Simulation summary

Crystal	Symmetry	Case	Functional	Remark	Result
amorphous InGaO_x (In/Ga = 1/5)	-	O atom (bonded to 3 Ga; 2.86 Å from the defect) at interstitial H (charge -1; as H on metal; nearest metals Ga at 1.5 Å, Ga at 2.7 Å, Ga at 2.8 Å, Ga at 2.9 Å and Ga at 3.1 Å)	DFT-r2SCAN	not checked against measurements; a learned potential made the glass; usually not the lowest form at this charge; without the cell's charged background, about 0.2 eV higher per unit of positive charge; with the core hole its sign may differ	initial-state chemical shift of the O 1s binding energy from its mean in the defect-free film 0.06 eV; initial-state O 1s core-level binding energy shift relative to the same atom in the defect-free structure 0.01 eV
Mg-substituted polar orthorhombic HfO$_2$ with Mg on 6.25% of cation sites and 3.12% of the O sites vacant to compensate it	-	(001) film, -2% biaxial strain, one Hf$_{30}$Mg$_2$O$_{62}$ SQS, lowest-barrier unconstrained switching path found, 32 f.u.	HSE06 on r²SCAN+rVV10 geometries	-	calculated E$_{gap}$ (at the transition state) 5.88 eV
α-Al2O3	R-3c	Si on Al's site next to Zn on Al's site, charge +1, spin 1/2, about C1 symmetry, nucleus: O with 3 Al at 1.87 to 1.95 Å and 1 Zn at 1.92 Å, 3.91 Å from the atom with the most spin	PBEsol on HSE06 geometries	-	isotropic hyperfine parameter a for ¹⁷O -14.7 MHz; anisotropic part b of the ¹⁷O hyperfine interaction (A∥ = a$_{iso}$ + 2b) -24.7 MHz; e²qQ/h for ¹⁷O -3.84 MHz; Voronoi atomic spin population ρ 0.151 electrons
reaction Ru(Me-amd)2(CO)2* → Ru(Me-amd)2(CO)* + CO* on Ru(0001) precovered with 5.7 NH per nm²	-	1.59 nm² cell, Me-amd: N,N'-dimethylacetamidinate	r²SCAN+rVV10//rev-vdW-DF2	the same calculation in rev-vdW-DF2 missed its lab check on clean surfaces' barriers; the clean surface was searched harder than the layer; it binds differently on the clean surface	transition-state energy relative to that on the clean surface, both referenced to the gas phase 1.32 eV
rearranged form of amorphous SiO2 with OH, then modified (added HCl: 1.4 per nm²)	-	recoil ejection of SiCl(OH) from the surface, kick along the outward normal to the group SiCl(OH) as a whole, which has 2 Si-O bonds to the surface and whose Si lies 2.65 Å below the highest atom, 1.45 nm² cell at 0 K	DFT-r2SCAN	a learned potential made the glass	pre-recoil average Bader net charge of the oxygen atoms bonded to it -1.62 e
amorphous InGaO_x (In/Ga = 3/1)	-	O atom (neighbours In at 2.06 Å (which has 5 O), In at 2.09 Å (4 O), In at 2.14 Å (6 O); 3.53 Å from the defect) at an O vacancy (charge +2; the missing O was bonded to 3 In; nearest metals In at 2.5 Å, In at 2.6 Å, In at 2.9 Å, Ga at 3.1 Å and In at 3.2 Å)	DFT-r2SCAN	not checked against measurements; a learned potential made the glass; includes a lasting rearrangement of the glass; without the cell's charged background, about 0.2 eV higher per unit of positive charge; with the core hole its sign may differ	initial-state chemical shift of the O 1s binding energy from its mean in the defect-free film 0.43 eV; initial-state O 1s core-level binding energy shift relative to the same atom in the defect-free structure 0.33 eV
amorphous InGaO_x (In/Ga = 2/1)	-	O atom (bonded to 3 In; to 2 In and 1 Ga without the defect; 1.81 Å from the defect) at interstitial H (charge -1; as a hydroxyl; nearest metals In at 2.4 Å, In at 2.5 Å, In at 2.5 Å, In at 2.6 Å and Ga at 3.0 Å)	LAK on r²SCAN geometries	such values missed their lab check; a learned potential made the glass; metals trap two of the electrons, and in HSE06 such forms are almost never as stable as charge +1; includes a lasting rearrangement of the glass	¹⁷O quadrupolar coupling constant C_Q 4.59 MHz
bare GaAs(110)	-	F atom (bonded to Ga of the surface) of reacted XeF2 (split into Xe (with no bond to the surface), F (on Ga) and F (on As)), coverage 0.74 per nm²	HSE06 ΔSCF on r²SCAN+rVV10 geometries	not checked against measurements; other products may be lower	F 1s core-electron binding energy shift (ΔCEBE) relative to F bound to Xe in an isolated XeF$_2$ molecule -3.15 eV
gaseous SnCl(OMe)	-	name: chloro(methoxo)tin	binary-encounter-Bethe (BEB) theory on G0W0 levels//ωB97X-D3(BJ)	not checked against measurements	σ$_{ion}$ (total, electron impact, 12 eV) 0.609 Å²; σ$_{ion}$ (total, electron impact, 15 eV) 2.30 Å²; σ$_{ion}$ (total, electron impact, 20 eV) 5.29 Å²; σ$_{ion}$ (total, electron impact, 30 eV) 9.18 Å²; σ$_{ion}$ (total, electron impact, 50 eV) 12.1 Å²; σ$_{ion}$ (total, electron impact, 70 eV) 12.5 Å²
non-crystalline Al$_3$O$_3$N	-	reaction Al-O + H2 → Al-H + H-O of one molecule with one Al-O bond, for one typical Al–O bond of length 1.79 Å, Al bound to 2 O and 2 N, departing O bound to 3 Al, Al–O–Al angles of 119° and 139° to this bond	transition-state theory on r²SCAN+rVV10	not checked against measurements; a learned potential made the glass; other bonds change too; may be several orders of magnitude too high; the search is unsure in glasses with a metal; rough, as the saddle's unstable mode wasn't resolved; the attacked bond doesn't fully break; no tunnelling or back reaction	log10 of the rate in s⁻¹, normalized per bond, at the equilibrium gas loading for 1 bar and 25 °C -42.0
zircon (ZrSiO$_4$)	-	F–vacancy complex ($\mathrm{F_{O}}$–$\mathrm{Vac_{O}}$), q = -2, S = 1/2, approximate Cs symmetry	r²SCAN on HSE06 geometries	-	total spin population on the F atoms 0.00 electrons; total spin population on the O atoms 0.24 electrons; total spin population on the Si atoms 0.19 electrons; total spin population on the Zr atoms 0.57 electrons
amorphous In-Ga-Zn oxide (In:Ga:Zn = 1:3:6)	-	O atom (bonded to 4 Zn; 3.07 Å from the defect) at an O vacancy with one H 4.2 Å away (charge -1; as H on metal; the missing O was bonded to 1 Ga and 3 Zn; the metals nearest to the vacant site are Zn at 1.4 Å, Zn at 1.4 Å, Zn at 1.6 Å, Zn at 3.4 Å and Zn at 3.4 Å)	HSE06 on r²SCAN geometries	such values missed their lab check; a learned potential made the glass; metals trap two of the electrons, and in HSE06 such forms are almost never as stable as charge +1; the sign means little, as η is near 1	¹⁷O quadrupolar coupling constant C_Q 2.19 MHz
amorphous indium gallium zinc oxide with an atomic ratio of In:Ga:Zn = 5:1:6	-	O atom (bonded to 4 Zn; 3.09 Å from the defect) at interstitial H (charge +1; as a hydroxyl; nearest metals Zn at 2.4 Å, Ga at 2.6 Å, Zn at 2.6 Å, Zn at 2.7 Å and In at 2.8 Å)	LAK on r²SCAN geometries	such values missed their lab check; a learned potential made the glass	¹⁷O quadrupolar coupling constant C_Q 0.80 MHz
CH3CH(CH3)OH adsorbed on Mo(110) precovered with 2.3 (Cp) per nm²	-	1.75 nm² cell	rev-vdW-DF2	this method missed its lab check on clean surfaces; the clean surface's cell may differ in width	change in adsorbate binding energy from the clean surface (positive = weakened, negative = strengthened) 0.22 eV
substitutional B on the Ti site in amorphous Ti$_{35}$Al$_{15}$N$_{50}$	-	sample mean, one value per site	DFT-r2SCAN	not checked against measurements; a learned potential made the glass	substitution energy relative to bulk B and bulk Ti 2.52 eV
the gas-phase dissociation MoCl6 → MoCl5 + Cl	-	-	CCSD(T)//ωB97X-D3(BJ)	not checked against measurements; some of this molecule's thresholds have a large triples correction	BDE(0 K) 1.27 eV
amorphous GaZnO_x (Ga/Zn = 5/1)	-	Ga atom (bonded to 4 O; 2.94 Å from the defect) at an O vacancy with one H 2.4 Å away (charge -1; as H on metal; the missing O was bonded to 2 Ga and 1 Zn; the metals nearest to the vacant site are Ga at 1.5 Å, Zn at 1.7 Å, Ga at 2.1 Å, Ga at 2.6 Å and Ga at 2.9 Å)	LAK on r²SCAN geometries	such values missed their lab check; a learned potential made the glass; metals trap two of the electrons	NQCC C_Q for Ga-71 -20.7 MHz
AlN(0001) with 0.75 F per top-layer Al atom	-	F atom (bonded to W, and to Al of the surface; one of 2 alike) of intact adsorbed WF6, adsorbed at an areal density of 1.00/nm²	HSE06 ΔSCF on r²SCAN+rVV10 geometries	its lab check passed, but had no case like this; the slab has an unscreened polarization field; the slab's own field lowers the top's lines by roughly 0.55 eV against the substrate's; a bond of the surface opens	F 1s BE (vs. E$_{vac}$ of the adsorbate-free surface, one-point calibration to experiment) 693.36 eV
amorphous InGaZnO$_4$ with a surface OH density of 6.9 nm⁻²	-	band of the O-H stretch of hydrogen-bonded OH bonded to Ga and In (one mode per cell) at the reacting site after the step O-H* + TiCl4 → O-TiCl3* + HCl, slab model with a cell area of 1.2 nm²	r²SCAN+rVV10	not checked against measurements; one small patch, and a learned potential made the glass; the product may have lower forms	IR band intensity per simulation cell (electric field along the surface normal) 38 km/mol
cubic InP (indium(III) phosphide)	F$\bar{4}$3m	substitutional Ge on the In site at a perfect screw dislocation, Burgers vector 1/2⟨110⟩, line along ⟨110⟩, core structure: glide set, reconstructed with a double period, one defect per 16.7 Å of line	DFT-r2SCAN	-	shortest interatomic distance to Ge at the core in charge state +1 2.39 Å; Löwdin charge on Ge at the dislocation core in charge state +1 0.09 e; distance of the lowest-energy site from the dislocation core centre, charge state +1 1.6 Å; ΔV/V (Voronoi) of its most favorable site in the clean core (q = +1) 10.8 %
the aqueous oxidation of the Si-Si bond of SiH2F-SiH3 (a cluster model of silicon) by ClO⁻	-	3 further explicit waters, etchant at 1 mol/L, multistep oxidation	PBE0-D3(BJ)/SMD//B3LYP-D4	this method missed its lab check	ΔG(separated reactants → reactant complex) at 25 °C 38.6 kJ mol⁻¹; ΔG(INT) vs. separated reactants (adduct, 25 °C) -3.5 kJ mol⁻¹; Gibbs energy of the second transition state relative to the separated reactants (Si-O forms, Si-Si breaks and O-Cl breaks, 25 °C) 16.9 kJ/mol; free energy of the product complex with respect to the isolated reactants at 25 °C -463.9 kJ mol⁻¹
amorphous indium gallium zinc oxide with an atomic ratio of In:Ga:Zn = 4:2:3	-	O atom (bonded to 2 In, 1 Ga and 1 Zn; 3.16 Å from the defect) at an O vacancy (charge +2; the missing O was bonded to 2 In, 1 Ga and 1 Zn; nearest metals In at 2.1 Å, Zn at 2.3 Å, Ga at 2.5 Å, In at 2.7 Å and In at 3.4 Å)	DFT-r2SCAN	such values missed their lab check; a learned potential made the glass	¹⁷O quadrupolar coupling constant C_Q 3.60 MHz; asymmetry parameter of the nuclear quadrupole interaction 0.57
monoclinic HfO2	P21/c	Sn on Hf's site next to interstitial H, net spin 1 μB at charge 0 and 0 μB at charge -1, in a metastable form at charge 0	r²SCAN + one-dimensional multiphonon theory with HSE06 coupling	one charge is never the lowest (negative U); it has rearranged away from the named sites; the host also self-traps holes; from an extrapolated curve; other routes probably dominate; near or past the s-wave limit, so it only shows fast capture; depends on where the coupling is taken; such values missed their lab check badly, and real capture can be far faster	σ$_p$(T = 300 K) for direct multiphonon capture of a hole at a defect of charge -1 5.8e-14 cm²
CH$_3$CH(CH$_3$)OH* → CH$_3$CH(CH$_3$)O* + H* on acac-precovered Ir(111) (3.1 acac/nm²)	-	1.61 nm² cell, acac: acetylacetonate	r²SCAN+rVV10//rev-vdW-DF2	the same calculation in rev-vdW-DF2 missed its lab check on clean surfaces' barriers; the layer has a lower arrangement that the search missed; the search may have missed a lower arrangement of the layer; it binds differently on the clean surface; the clean surface's cell may differ in width	transition-state energy relative to that on the clean surface, both referenced to the gas phase 0.56 eV